Calculated properties

We ran r²SCAN with spin–orbit coupling on holes in Bi2WO6 in P42/mnm and found that its thermopower S with 1e+18 carriers/cm³ at 900 K is 714 μV/K, its thermopower S with 1e+19 carriers/cm³ at 900 K is 518 μV/K, its thermopower S with 1e+20 carriers/cm³ at 900 K is 328 μV/K and its thermopower S with 1e+21 carriers/cm³ at 900 K is 172 μV/K.
When purple gold (AuAl$_2$) is calculated with r²SCAN, the largest phonon frequency in the Brillouin zone is 326 cm⁻¹, the average phonon frequency is 204 cm⁻¹, the Debye temperature θ$_D$ from the average phonon frequency is 391 K, the largest phonon DOS gap is 85 cm⁻¹, the zero-point energy correction is 37.9 meV per atom and the specific heat capacity at constant volume c$_V$ (T = 298 K) is 0.272 J/(g K). In experiments on it, the Debye temperature is 297 K (CaF2 type, calorimetric, from 1.4-4.2 K heat capacity, low-temperature calorimetry).
When InSbSe in Cm, monoclinic is calculated with r²SCAN and r²SCAN+rVV10 (remark: signs depend on the cell's orientation), the purely electronic Pockels coefficient r33 is -2.14 pm/V, the purely electronic Pockels coefficient r11 is 0.06 pm/V, the purely electronic Pockels coefficient r13 is -1.39 pm/V, the purely electronic Pockels coefficient r31 is -1.00 pm/V, the purely electronic Pockels coefficient r51 is -1.50 pm/V and the purely electronic Pockels coefficient r53 is -0.92 pm/V.
We ran r²SCAN on NaGeTaO$_5$ in C2/c, monoclinic and found that its largest phonon frequency in the Brillouin zone is 962 cm⁻¹, its average phonon frequency is 368 cm⁻¹, its Debye temperature θ$_D$ from the average phonon frequency is 706 K, its largest phonon DOS gap is 80 cm⁻¹, its zero-point energy correction is 68.4 meV per atom and its specific heat capacity at constant volume c$_V$ (T = 298 K) is 0.422 J/(g K).